First-principles data

| crystal | case | theory | remark | result |
|---|---|---|---|---|
| hexagonal C(0001)/CaPtF6(01-12) stack | - | r2SCAN+rVV10 | this method failed a lab check: work of separation | ideal work of separation 0.20 J/m^2 |
| interstitial H at the NiGe(010)/Ge(001) interface | at a coverage of 1.55 × 10¹⁴ atoms cm⁻² | r²SCAN | another sort of site lies lower; the Fermi level reaches a band edge; an idealized interface; this method failed its lab check | change in electron barrier height upon doping -0.04 eV |
| amorphous Si0.7Nb0.3O2.15 on 4H-SiC | - | r²SCAN | a learned potential made the glass | insulator density 2.490 g cm⁻³; optical dielectric constant of the insulator 2.463 |
| Ta2B in contact with GaN(000-1) | - | r2SCAN with HSE06 band edges | this method failed its lab check | electron injection barrier 0.53 eV; hole injection barrier 2.63 eV |
| Sc_Ni at the NiSi(100)/Si(111) interface | at a coverage of 1.3 × 10¹⁴ atoms cm⁻² | r²SCAN | another sort of site lies lower; the contact is strongly strained; an idealized interface; this method failed its lab check | segregation energy E_seg from the NiSi interior -1.26 eV |
| interface between Hf3Pd and HfO2 | - | r2SCAN with HSE06 band edges | a learned potential made the glass; doubtful | hole injection barrier 4.357 eV |
| Y2O3(110)/K3OI(110) stack | - | r2SCAN+rVV10 | - | ideal work of separation 0.99 J/m^2; d_min (film–substrate) 2.13 Å; interface dipole 2.93 eV |
| SrZrO3/La0.5Bi0.5In0.25Y0.75O3 heterostructure on SrZrO3(001) | - | a dielectric-dependent hybrid + SOC | - | band offset VBM(SrZrO3) − VBM(La0.5Bi0.5In0.25Y0.75O3) -1.055 eV; calculated Eg(SrZrO3) 5.925 eV; calculated Eg(La0.5Bi0.5In0.25Y0.75O3) 4.102 eV |
| Ta3Au in contact with β-Ga2O3(001) | - | r²SCAN | - | interfacial energy γ -1.11 J/m^2 |
| CaZn2As2(0001)/ferroelectric orthorhombic HfO2(100) stack | - | r2SCAN+rVV10 | - | ideal work of separation 0.86 J/m^2; d_min (film–substrate) 2.02 Å; interface dipole 0.40 eV |
| Ta0.9Sn0.1O2.45 in contact with GaN | - | r²SCAN | a learned potential made the glass | insulator density 6.741 g cm⁻³; optical dielectric constant of the insulator 3.828 |
| Ti3Sb on α-Ga2O3(11-20) | - | r2SCAN with HSE06 band edges | this method failed its lab check | electron injection barrier 0.08 eV; hole injection barrier 4.54 eV |
| PtSn on diamond(110) | - | r2SCAN with HSE06 band edges | this method failed its lab check | electron injection barrier 4.05 eV; hole injection barrier 1.25 eV |
| InGaSb2(100) [zincblende (110)] grown on GaAs(110) | - | r2SCAN+rVV10 with HSE06 band edges | - | band offset VBM(InGaSb2) − VBM(GaAs) 0.10 eV; band offset CBM(InGaSb2) − CBM(GaAs) -1.09 eV |
| P41212 TeO2(110) on P42/mnm RuIn3(100) | - | r2SCAN+rVV10 | - | ideal work of separation 1.89 J/m^2; d_min (film–substrate) 2.16 Å; interface dipole -1.11 eV |
| Bi4Se3(0001)/trigonal Si3N4(10-10) stack | - | r2SCAN+rVV10 | - | d_min (film–substrate) 2.16 Å; interface dipole -0.20 eV |